Crystal	Space group	System	Theory	Remark	Result
Al₂GaN₃	Imm2, orthorhombic	+1% isotropic strain within the (001) plane	DFT (PBEsol)	-	volume per atom 10.9 A^3/atom
CaSiZn	Imma, orthorhombic	-	DFT (PBEsol)	-	frequency of the lowest Γ-point optical mode (negative values denote imaginary frequencies) 82.67 1/cm; λ 0.391; electronic MFP λ_e (T = 300 K) 9.415 nm
LaY2LuO6	P3m1	-	mBJ	-	computed minimum direct energy gap 4.896 eV
GeSi₂	I4₁/amd, tetragonal	uniaxially strained by -2% along [100]	HSE06 hybrid DFT	-	computed E_gap 0.91 eV
GaScTa	P4/nmm, tetragonal	-	DFT (PBEsol)	-	D(E) averaged from about 0.4 eV below to about 0.4 eV above E_F 0.729 states/eV per atom
BeCd₂MgS₂Se₂	Pm, monoclinic	-	PET-OMat-S (machine-learned potential)	-	volume per atom 23.9 A^3/atom
Hg₃SSe₂	P3m1, trigonal	uniaxially strained by -2.4% along [112̄0]	PET-MAD-S 1.6 (machine-learned potential)	-	strain energy per atom 1.950 meV atom⁻¹; uniaxial stress (tension positive) -0.878 GPa
BIn₃N₂P₂	P4̄m2, tetragonal	-0.75% isotropic strain within the (001) plane	DFT (PBEsol)	-	frequency of the lowest Γ-point optical mode (negative values denote imaginary frequencies) 65.53 1/cm
S₃Te	R3̄c, rhombohedral	-	TM	-	volume per atom 20.4 A^3/atom
CsPSSe₂	Immm, orthorhombic	-	HSE06 hybrid DFT	-	lattice parameter a 7.536 Å; lattice parameter b 9.635 Å; c lattice constant 9.892 Å; density 3.273 g/cc; mean NN distance 2.474 Å
Al₄GaN₂P₃	I4̄m2, tetragonal	+1.6% biaxial strain parallel to (001), zero out-of-plane strain	SG4	-	strain energy per atom 6.566 meV atom⁻¹; average of the two in-plane principal stresses (tension taken as positive) 4.175 GPa
Ta3Mo5	Cmmm	-	EAM (force field)	without LO-TO splitting	highest-frequency Γ mode without LO–TO splitting 252 1/cm
ScSrZn₄	Pmmm, orthorhombic	-	r2SCAN meta-GGA	-	Θ_D (elastic) 287.6 K
Mg4CuZn	I422	-	N12	doubtful	D(E) averaged from about 0.2 eV below to about 0.2 eV above E_F 0.304 states/eV per atom
MoS₅Se₃V₃	P3m1, trigonal	in the W₃MoS₅Se₃ lattice	optB86b-vdW	-	magnetic moment 0.21 μB per atom
Al₂Ir₅La	I4/mmm, tetragonal	-	HSE06 hybrid DFT	-	bulk modulus K 212 GPa
Ca₆OSi₂	Fm3̄m, cubic	-	DFT (PBEsol)	-	volume per atom 23.6 A^3/atom
GaNZr₂	P6₃/mmc, hexagonal	-	DFT (PBEsol)	-	frequency of the lowest Γ-point optical mode (negative values denote imaginary frequencies) 74.82 1/cm; phonon-limited basal-plane resistivity at 300 K 24.56 μΩ-cm; 300 K lattice-scattering resistivity along c 26.91 μΩ-cm; λ 0.348; electronic MFP λ_e (T = 300 K) 7.752 nm
Au₂NaPSe₄	I222, orthorhombic	pressure: 1.5 GPa	HSE06 hybrid DFT	-	volume per atom 25.3 A^3/atom
wurtzite-derived N₃PZn₂	-	under uniaxial strain of +2% in the [100] direction, other dimensions fixed	r2SCAN meta-GGA	without LO-TO splitting	highest-frequency Γ mode without LO–TO splitting 967 1/cm
ordered Ge₀.₇₅Si₀.₂₅	R3̄m, rhombohedral	-	PET-OMat-S (machine-learned potential)	-	enthalpy of formation 0.01 eV atom⁻¹
LuGeS	P4/nmm	-	HISS	-	volume per atom 19.7 A^3/atom
IrPdCuAl	F-43m	+1% uniaxial strain along [110], other dimensions held	HSE06 hybrid DFT	-	computed E_gap 0.00 eV
AlIn₂N₆Sc₃	P2/m, monoclinic	-	DFT-LDA	-	reciprocal of the direction-averaged inverse hole effective mass 0.310 m_0